Computed values

TM gives Br₆GeScTl in No. 149 (remark: doubtful) an effective mass of electrons of 2.98 m0.